## In6SnBi4 [P-6m2]
r²SCAN+rVV10 results
d_NN(In–Bi): 3.12 Å
d_NN(In–Sn): 3.22 Å